Computed values

Calculations on Al2B2N3As in Pmm2 (at 4 GPa) with PBEsol (remark: doubtful) yield a mh* (harmonic average over directions) of 1.112 m0.

With PBEsol, we obtain for yttrium chloride (YCl₃) in No. 176 (-1.6% uniaxial strain along [0001]) (remark: doubtful) a mh* (harmonic average over directions) of 1.148 m0.

Calculations on Zr₂PbBaO₆ in No. 25 (+2% biaxial strain in the (001) plane) with PW91 (remark: doubtful) yield a mh* (harmonic average over directions) of 1.605 m0.

With BLYP+D3, we obtain for CuNa₂P in No. 63 (+1.2% uniaxial strain along [100]) a mh* (harmonic average over directions) of 0.620 m0.

With WC, we obtain for InScYN₃ in No. 107 (+2% biaxial strain in the (100) plane) a mh* (harmonic average over directions) of 0.347 m0.

With PBE, we obtain for CdZnSSe in Pmm2 (at 0.5 GPa) a mh* (harmonic average over directions) of 0.263 m0.

Calculations on strontium zirconate (SrZrO₃) in No. 38 with GLLB-SC (remark: doubtful) yield a mh* (harmonic average over directions) of 1.862 m0.

With PBE, we obtain for Cu₃CsS₂ in No. 164 (-1.5% uniaxial strain along [1-100]) a mh* (harmonic average over directions) of 0.728 m0, a strain-induced change in total energy of 0.416 meV per atom and an axial stress under uniaxial loading (tensile positive) of -0.267 GPa.